Computed values

BEEF-vdW, on RPBE's structures gives tetragonal Cu2Ge2Tm(103) surface (I4/mmm) (slab: large) an adsorption energy ΔE_ads of H2O calculated with the BEEF-vdW functional of -0.67 eV, an adsorption energy ΔE_ads of NH3 calculated with the BEEF-vdW functional of -0.93 eV and a BEEF-vdW adsorption energy of H2O relative to that of NH3 of 0.256 eV.